Computed values

Calculations on PbGeTeO6 [P-6c2, hexagonal] with r2SCAN yield a Debye temperature from elastic constants of 371.3 K.